Simulation summary

Within PET-MAD-S 1.6 (machine-learned potential), a neutral missing Cu atom (v_Cu) (6-fold site) in AuCu2 (P6_3/mmc, no. 194) (supercell of 36 atoms, under copper-rich conditions) is found to have an E_form of 0.51 eV.
Within WC, a (11-20) slab of Ge2Te3 (R-3m, no. 166) (8.1 Å thick film) (remark: doubtful: it includes the strain energy of another functional's geometry) is found to have a surface formation energy of 0.35 J/m².